Calculated properties

Q: What does DFT-r2SCAN give for Dy6Ni16Si7 (Fm-3m) (species: Ni)?
A: The −ΔE_rxn with solid Ni is 0.35 eV per Ni atom and the mass of Ni taken up in step 1 relative to initial sample mass is 16.7 %.